DFT results

When Rh(Ge) in α-germanium telluride in No. 160 is calculated with DD-RSH-CAM (remark: this charge state isn't settled), the nearest-neighbor Rh-Te distance (charge state +1) is 2.67 angstrom, the Rh displacement from the ideal lattice site, charge state +1 is 0.28 angstrom, the nearest-neighbor Rh-Te distance (charge state 0) is 2.66 angstrom, the Rh displacement from the ideal lattice site, charge state 0 is 0.19 angstrom, the nearest-neighbor Rh-Ge distance (charge state -2) is 2.45 angstrom and the Rh displacement from the ideal lattice site, charge state -2 is 2.73 angstrom.